Computed values

We ran HSE06 on Hf_In + H near the interface of amorphous HfO2 on amorphous In2O3 (d_int = 3.0 Å (in a-In2O3, from interface #1)) (remark: one site in one model; not checked against measurements) and found that its EB, positive when bound, relative to interstitial H 4.9 Å deep in amorphous In2O3, EF = E_CBM of amorphous In2O3 is -0.20 eV.